First-principles data

CCHCHC(C)CHC/Rh(111) | rev-vdW-DF2 | Bader charge on the adsorbate (net) -0.86 e | ΔΦ upon adsorption (1 adsorbate per 1.01 nm²) -0.79 eV | maximum harmonic vibrational wavenumber of the adsorbate 3075 cm⁻¹
a free-standing (110) film of 4 cation layers cut from rutile (P42/mnm) GeO2, bare | r²SCAN+rVV10 (remark: not checked against measurements) | surface energy (mean of both faces) 1.42 J m⁻² | energy above the bulk P42/mnm rutile phase 397.5 meV per cation | size of the vacuum-level shift from one face to the other 0.00 eV
gas-phase dissociative electron attachment e⁻ + InMe2(CH2SiMe3) → InMe(CH2SiMe3) + CH3⁻ | ωB97M-V//ωB97X-D3(BJ) (remark: not checked against measurements) | reaction threshold energy from thermochemistry at 0 K 2.69 eV
clean Mo(110), ordered monolayer of the phosphonic acid C12H11O3P (R-PO(OH)2 → RPO3H* + ½ H2, R = biphenyl-4-yl), 4.09 × 10¹⁴ molecules/cm², 2 per cell | BEEF-vdW on rev-vdW-DF2 geometries (remark: not checked against measurements) | average reaction energy per adsorbate (uncoated surface and gas as reference, negative = favourable) -2.77 eV | work function of the bare surface 4.80 eV
ZrO₂:Sc (Pca2₁, 6.25% cation-site substitution, 1.56% of O sites vacant for charge balance), (111)-oriented film, ε = -3% (biaxial), one Zr₃₀Sc₂O₆₃ special quasirandom structure, monodomain, x1 along the long cell axis, x3 along P referenced to fluorite | r2SCAN (remark: not checked against measurements) | stiffness matrix element C44 81 GPa | stiffness matrix element C55 85 GPa | stiffness matrix element C66 119 GPa
second reaction intermediate (IM2) in the aqueous-phase Nb–O scission of the Nb₂O₅ model cluster NbO(OH)₂-ONbO(OH)₂ by HCl, 3 further explicit waters, etchant at 1 mol/L, its parts already together, a path on which the metal first binds the new group; at this point: with the bond whole and a new group other than water on the metal | ωB97M-V/SMD//B3LYP-D4 | Nb-O Wiberg bond order (bond to the leaving group) 0.51 | q_IAO(central Nb) 1.80 e | IAO charge on the leaving O -0.80 e | WBI of the newly formed Nb–Cl bond 0.65
zinc-blende SiGe in F-43m, P on Si's site next to a vacancy of Si, an ordered alloy, charge 0, spin 1/2, about C1 symmetry, nucleus: P with 4 Ge at 2.38 to 2.44 Å, part of the defect, 4.58 Å from the atom with the most spin | HSE06 (remark: the ground state is unsure; the isotropic part lacks core polarization) | ³¹P principal hyperfine coupling constant (smallest in magnitude) 3.35 MHz | median-magnitude eigenvalue of A(³¹P) 4.83 MHz | ³¹P A-tensor principal component of greatest magnitude 6.73 MHz
clean Ru(0001), tricarbonyl(trimethylenemethane)ruthenium adsorbed on a full inhibitor layer of benzotriazole (bound by benzotriazole → C6H5N3*; 1.9 per nm²), supercell area of 1.57 nm² | transition-state theory on r²SCAN+rVV10 (remark: not checked against measurements; with estimated vibrations) | Arrhenius activation energy Ea,des for desorption of the intact molecule, T = 250 °C 0.71 eV | log10 of the frequency factor for molecular desorption in s⁻¹ at 250 °C 17.6 | base-10 logarithm of the rate constant for desorption of the intact molecule in s⁻¹ at 150 °C 9.0 | base-10 logarithm of the rate constant for desorption of the intact molecule in s⁻¹ at 250 °C 10.7 | base-10 logarithm of the rate constant for desorption of the intact molecule in s⁻¹ at 350 °C 11.8
the reaction SiFI* → SiI* + F* on Co/Si-terminated CoSi(100) | rev-vdW-DF2 | transition-state F–Si bond length for the bond being broken 2.04 Å | transition-state imaginary-mode wavenumber with immobile slab atoms, sign dropped 154 cm⁻¹ | total net Bader charge of the adsorbed species in the TS geometry -0.39 e | change in forward activation energy on including zero-point energy -0.03 eV
IrAl in #221, randomly distributed Ir_Al substitutional defects, 2.8 defects per 100 lattice sites, i.e. 6% of the Al sublattice | PBEsol (remark: a cell changed shape, which a film might not allow) | root-mean-square displacement of atoms from their ideal lattice positions 0.13 Å | largest principal strain against the perfect crystal at equal volume (in any cell, uncertain by up to 2 points) 3.8 %
amorphous HfO2 with 6.7 OH per nm², reaction HfCl4 → HfCl3* + Cl* at a full inhibitor layer of benzenethiol (bound by PhSH + OH* → C6H5S* + H2O; 4.2 per nm²), less one molecule per cell,, 1.19 nm² cell, gas at 10 Pa | transition-state theory on rev-vdW-DF2//r²SCAN+rVV10 (remark: not checked against measurements; one patch of a glass that a learned potential made; the top may be a constrained point on the way into the layer; with estimated vibrations) | base-10 logarithm of the unimolecular rate constant from the adsorbed state in s⁻¹ at 250 °C 4.9
clean Co(0001), C atom (in C6H5S; bonded to H and 2 C) of reacted PhSH (split into C6H5S (on Co) and H (on Co)), surface concentration Γ = 1.19 nm⁻² | r²SCAN+rVV10 (remark: other products may be lower) | carbon–hydrogen bond length 1.09 Å | length of the C–C bond 1.44 Å | z coordinate relative to the highest non-hydrogen atom of the slab without adsorbate 2.0 Å
a-InZnO (In:Zn = 2:1), O atom (bonded to 4 In; 4.00 Å from the defect) at interstitial H (charge -1; as a hydroxyl; nearest metals In at 2.6 Å, Zn at 2.7 Å, In at 2.7 Å, In at 2.7 Å and Zn at 2.8 Å) | r2SCAN (remark: not checked against measurements; a learned potential made the glass; it may ionize in a larger cell; metals trap two of the electrons, and in HSE06 such forms are almost never as stable as charge +1; without the cell's charged background, about 0.2 eV higher per unit of positive charge; with the core hole its sign may differ) | initial-state chemical shift of the O 1s binding energy from its mean in the defect-free film 0.17 eV | initial-state ΔBE(O 1s) vs. the same atom without the defect 0.16 eV
step in which surface-bound Al(N(CH₃)₂)2 and RhCl(PF₃)₂ react to leave Al(N(CH₃)₂)2Cl and Rh(PF₃)₂ bound to the (110) face of RhAl terminated by aluminum and rhodium | r²SCAN+rVV10//rev-vdW-DF2 (remark: the same calculation in rev-vdW-DF2 missed its lab check; only an estimate, as no saddle converged; further bonds break past the saddle) | ETS − EIS, with the reactants adsorbed separately as the initial state 1.12 eV
Gd-doped wurtzite GaN with Gd on 8.33% of cation sites, (0001) thin film under -3% biaxial strain, one quasirandom Ga₄₄Gd₄N₄₈ supercell | r²SCAN+rVV10 (remark: not checked against measurements) | longitudinal wave velocity along the c axis at constant electric displacement 7.70 km s⁻¹
non-crystalline SiCN hydrogenated to 39 at.% H (cell formula Si₃₆N₂₂C₂₈H₅₄), reaction Si-N + NH3 → Si-NH2 + H-N of one molecule with one Si-N bond, for one typical Si–N bond of length 1.72 Å, Si bound to 2 N and 2 C, departing N bound to 3 Si, Si–N–Si angles of 113° and 121° to this bond | PBE0-D3(BJ) on r²SCAN+rVV10 geometries (remark: not checked against measurements; the glass is a bond-switching model) | energy of the pre-reaction complex relative to the gas-phase molecule and the bare glass -0.41 eV